Simulation summary

Ni2NbO5 (P2) by r²SCAN+U => density ρ 5.57 g/cc, formation energy ΔEcp relative to the most competing phases 38 meV atom⁻¹
BaTcO3 (Pm-3m) by DFT (r2SCAN) => density ρ 7.17 g/cc, formation energy ΔEcp relative to the most competing phases -70 meV atom⁻¹, cohesion energy 5.78 eV atom⁻¹
Cu2RhO2F (P2_1/m) by DFT (r2SCAN) => density ρ 6.34 g/cc, formation energy ΔEcp relative to the most competing phases 54 meV atom⁻¹, cohesion energy 4.24 eV atom⁻¹
Zn2S3 (Pmn2_1) by r²SCAN+rVV10 => density ρ 3.75 g/cc, cohesion energy 3.28 eV atom⁻¹
TaSn (Pmmm) by DFT (r2SCAN) => density ρ 12.22 g/cc, formation energy ΔEcp relative to the most competing phases 154 meV atom⁻¹, cohesion energy 5.51 eV atom⁻¹, DOS at the Fermi level 0.49 per eV per atom
Ca7B2 (Fmm2) by DFT (r2SCAN) => density ρ 1.63 g/cc, formation energy ΔEcp relative to the most competing phases 35 meV atom⁻¹, cohesion energy 3.09 eV atom⁻¹, DOS at the Fermi level 0.57 per eV per atom
GeSeS (C2/m) by r²SCAN+rVV10 => density ρ 3.69 g/cc, cohesion energy 3.59 eV atom⁻¹; vs lab value: GeSeS (α): density = 4 g/cm³
Pr2Cd3Sb4 (Cmcm) by r²SCAN+rVV10 => density ρ 7.47 g/cc, formation energy ΔEcp relative to the most competing phases 19 meV atom⁻¹, DOS at the Fermi level 0.31 per eV per atom
TbInSiO5 (Pbca) by DFT (r2SCAN) => density ρ 6.49 g/cc, formation energy ΔEcp relative to the most competing phases 22 meV atom⁻¹
Ni3Fe8TeO18 (Pc) by r²SCAN+U => density ρ 5.59 g/cc, formation energy ΔEcp relative to the most competing phases 36 meV atom⁻¹
AgScS2 (P3m1) by DFT (r2SCAN) => density ρ 4.31 g/cc, formation energy ΔEcp relative to the most competing phases -4 meV atom⁻¹, cohesion energy 4.63 eV atom⁻¹
TiVCl4 (P2/c) by r²SCAN+rVV10 => density ρ 3.10 g/cc, formation energy ΔEcp relative to the most competing phases 3 meV atom⁻¹, cohesion energy 4.31 eV atom⁻¹